Simulation summary

With PBEsol ΔSCF on r2SCAN+rVV10 geometries, we obtain for a Cl atom (bonded to Ru of the surface; one of 3 alike) of reacted InCl3 (split into In (on Ru) and 3 × Cl (on Ru)) on Ru(0001)-(2×2) with 0.25 ML of O in hcp sites (coverage 0.99 per nm²) (remark: not checked against measurements; other products may be lower) a core-level Cl 2p3/2 binding-energy shift (relative to Cl bonded to In in gaseous InCl3, after adding the adsorbate-free surface's work function) of -3.24 eV.

With HSE06 ΔSCF on r2SCAN+rVV10 geometries, we obtain for a Cl atom (bonded to Mo; one of 2 alike) of intact adsorbed MoO2Cl2 on (OH + H)/Si(100)-(2×1) (one pair per dimer, all OH on one side of the row) (coverage 0.85 per nm²) (remark: not checked against measurements; at best metastable, as a reacted form is lower; less sure, as electrons probably drifted into a level that the hole pulls down) a core-level Cl 2p3/2 binding-energy shift (relative to Cl bonded to Mo in gaseous MoO2Cl2) of -2.78 eV.

Calculations on a Cl atom (in Cl3Hf; bonded to Hf; accepting an H bond from O; one of 3 alike) of the adsorbed product of the step O-H* + HfCl4 → O-HfCl3* + HCl on hydroxylated α-cristobalite SiO2(101) (single silanols, 4.9 OH/nm²) (coverage 0.61 per nm²) with r2SCAN ΔSCF on r2SCAN+rVV10 geometries (remark: not checked against measurements; the product may have lower forms) yield a core-level Cl 2p3/2 binding-energy shift (relative to Cl bonded to Hf in gaseous HfCl4) of -1.28 eV, an initial-state part of the Cl 2p3/2 shift (relative to Cl bonded to Hf in gaseous HfCl4) of -0.61 eV and a final-state (screening) part of the Cl 2p3/2 shift (relative to Cl bonded to Hf in gaseous HfCl4) of -0.67 eV.

Calculations on a Cl atom (in Cl3W; bonded to W, and to 3 Mo of the surface) of the adsorbed product of the step WCl4* → WCl3* + Cl* (earlier: WCl5 dissociates at its bond to Cl) on adsorbate-free Mo(110) (coverage 0.89 per nm²) with r2SCAN ΔSCF on r2SCAN+rVV10 geometries (remark: not checked against measurements; the product may have lower forms) yield a core-level Cl 2p3/2 binding-energy shift (relative to Cl bonded to H in gaseous HCl, after adding the adsorbate-free surface's work function) of -3.04 eV, an initial-state part of the Cl 2p3/2 shift (relative to Cl bonded to H in gaseous HCl, after adding the adsorbate-free surface's work function) of 1.35 eV and a final-state (screening) part of the Cl 2p3/2 shift (relative to Cl bonded to H in gaseous HCl, after adding the adsorbate-free surface's work function) of -4.39 eV.